HSE06 ΔSCF on r2SCAN geometries predicts that Ta on Si's site in diamond cubic Si [Fd-3m] (charge +1, atom: Ta with 7 Si at 2.46 to 3.17 Å, part of the defect) (remark: such values missed their lab check, which had only other elements; one k-point can split like atoms by about 0.3 eV; the frozen core may make Ta's shifts 10 to 20% too large) has a Ta 4f core-level binding energy shift relative to interstitial Ta in charge state -1 of 2.31 eV.
PBEsol ΔSCF on r2SCAN geometries predicts that a Ta atom (bonded to 6 O at 1.90 to 2.15 Å and 1 N at 2.81 Å; 2.7 Å into the amorphous Ta2O5 from the electrode's outer plane) in a stack of amorphous Ta2O5 capacitor with TiN(001) electrodes and 5.2 excess O atoms per nm² (remark: atoms' shifts narrowly missed their lab check; one small model of the interface; the shift's zero is unsure by a few tenths of an eV) has a core-level shift (CLS) of Ta 4f from its mean binding energy in amorphous Ta2O5 between 3 and 5.5 Å from the metal of -0.14 eV, an initial-state part of the Ta 4f XPS chemical shift, measured from the mean peak position 3–5.5 Å away from the metal in the amorphous Ta2O5 of 0.08 eV and a core-hole screening contribution to the Ta 4f shift with respect to the average line in the amorphous Ta2O5 between 3 and 5.5 Å from the metal of -0.22 eV.